1. MgSn3O4 (space group #99), under an applied pressure of 8 GPa: PBE+D3(BJ) (V − V0)/V0 -15.47 %
2. WMoO6 (space group P21/m), at 12 GPa: DFT-PBE (V − V0)/V0 -8.008 %
3. Ca2ZrTiO6 (space group P4/mmm), at 9 GPa: DFT-PBE (V − V0)/V0 -4.889 %
4. SiC (space group P3m1), at 1.5 GPa: DFT-PBE (V − V0)/V0 -0.689 %
5. ScGa2AlO6 (space group #123), under an applied pressure of 3 GPa: DFT-PBEsol (V − V0)/V0 -2.301 %
6. Ba3Ti2SnO9 (space group #123), under an applied pressure of 12 GPa: DFT-PBE (V − V0)/V0 -6.479 %
7. PbZnTe2 (space group #187), under an applied pressure of 1.5 GPa: PBE+D3(BJ) (V − V0)/V0 -6.689 %
8. InScAl2N4 (space group #156), under an applied pressure of 3 GPa: DFT-PBE (V − V0)/V0 -1.853 %
9. klockmannite CuSe (space group P63/mmc), at 2.5 GPa: DFT-PBEsol (V − V0)/V0 -2.961 %
10. PdAuAl4 (space group #166), under an applied pressure of 2.5 GPa: DFT-PBE (V − V0)/V0 -2.191 %
11. V2O2Te (space group I41md), at 5 GPa: DFT-PBEsol (V − V0)/V0 -11.12 %
12. R8 elemental silicon, under an applied pressure of 2.5 GPa: DFT-PBE (V − V0)/V0 -2.905 %
13. WReS4 (space group #187), under an applied pressure of 2 GPa: rev-vdW-DF2 (V − V0)/V0 -4.133 %
14. Sr2HfZrO6 (space group #123), under an applied pressure of 6 GPa: DFT-PBEsol (V − V0)/V0 -3.227 %
15. rhombohedral Sb (space group R-3m), at 3 GPa: DFT-PBEsol (V − V0)/V0 -5.583 %
16. Sc2TaNbN4 (space group P3m1), at 2.5 GPa: DFT-PBE (V − V0)/V0 -0.934 %
17. SiSn (space group #186), under an applied pressure of 6 GPa: DFT-PBEsol (V − V0)/V0 -7.725 %
18. WReSSe3 (space group #156), under an applied pressure of 2 GPa: PBE+D3(BJ) (V − V0)/V0 -3.958 %
19. YVO2Se2 (space group #115), under an applied pressure of 1.5 GPa: DFT-PBE (V − V0)/V0 -4.644 %
20. InAlO3 (space group #194), under an applied pressure of 3 GPa: DFT-PBE (V − V0)/V0 -1.575 %
21. InScN2 (space group #156), under an applied pressure of 6 GPa: DFT-PBEsol (V − V0)/V0 -4.145 %
22. Ba2ZrTiO6 (space group P4/mmm), at 8 GPa: DFT-PBE (V − V0)/V0 -4.529 %
23. PdIrGe (space group #194), under an applied pressure of 4 GPa: DFT-PBEsol (V − V0)/V0 -1.608 %
24. Cd3SeTe2 (space group #164), under an applied pressure of 3 GPa: DFT-PBEsol (V − V0)/V0 -4.339 %